Computed values

ZrPtZn2 (space group Cmcm) was studied in DFT-r2SCAN, where its average QTAIM atomic volume of Zr equals 14.8 Å³, its average QTAIM atomic volume of Pt equals 23.1 Å³ and its average QTAIM atomic volume of Zn equals 14.1 Å³.